Computed values

oxygen-vacancy–sulfur complex near the interface of an amorphous SiO₂ film on amorphous InGaZnO₄ (5.6 Å into the amorphous SiO2 from interface 1) was studied in r2SCAN (remark: one site in one model; not checked against measurements), where its binding energy (positive if bound) relative to a free S atom (charge +1 before and after) equals 3.72 eV and its binding energy (positive if bound) relative to a free S atom (charge 0 before and after) equals 4.93 eV.